Simulation summary

[r2SCAN on HSE06 geometries] wurtzite gallium nitride (P63mc), nickel replacing gallium, charge 0, spin 3/2, about C3v symmetry, nucleus: Ni with 4 N at 1.94 to 1.95 Å, part of the defect and with the most spin (remark: not checked against measurements): quadrupole coupling eQVzz/h of ⁶¹Ni = -0.29 MHz